Computed values

HfTiSi2 (space group Pmc21), V substituting for Ti, 1 in 8 by r²SCAN+rVV10 => density of states N(E) averaged over approximately EF ± 0.4 eV 0.352 states/eV per atom